[LAK on r²SCAN geometries] amorphous In-Ga-Zn oxide (In:Ga:Zn = 3:1:2), O atom (bonded to 3 In and 1 Zn; 2.37 Å from the defect) at interstitial H (charge +1; as a hydroxyl; nearest metals In at 2.6 Å, In at 2.6 Å, In at 2.7 Å, In at 3.1 Å and In at 3.3 Å) (remark: such values missed their lab check; a learned potential made the glass): quadrupole coupling C_Q of ¹⁷O = -2.38 MHz
[LAK on r²SCAN geometries] amorphous InGaZnO4 (cooled at 270 K/ps), O atom (bonded to 2 In and 1 Ga; 3.62 Å from the defect) at an O vacancy (charge 0; the missing O was bonded to 2 In and 1 Ga; nearest metals In at 1.7 Å, In at 2.1 Å, Ga at 2.4 Å, Ga at 3.1 Å and Ga at 3.4 Å) (remark: such values missed their lab check; a learned potential made the glass; the structure isn't a minimum in HSE06): quadrupole coupling C_Q of ¹⁷O = 5.11 MHz
[r²SCAN] a-InGaZnO (In:Ga:Zn = 1:3:2), O atom (bonded to 1 In, 1 Ga and 2 Zn at 1.87 to 2.54 Å), pristine structure from quench run 4 (remark: such values missed their lab check; a learned potential made the glass): quadrupole coupling C_Q of ¹⁷O = -3.99 MHz, field-gradient asymmetry η = 0.41
[HSE06 on r²SCAN geometries] amorphous In-Ga-Zn oxide (In:Ga:Zn = 2:3:1), O atom (bonded to 1 In and 2 Ga; 2.48 Å from the defect) at an O vacancy (charge 0; the missing O was bonded to 2 In and 1 Ga; nearest metals In at 2.2 Å, In at 2.3 Å, Ga at 2.9 Å, In at 3.0 Å and Zn at 3.4 Å) (remark: such values missed their lab check; a learned potential made the glass; it may ionize in a larger cell): quadrupole coupling C_Q of ¹⁷O = 6.24 MHz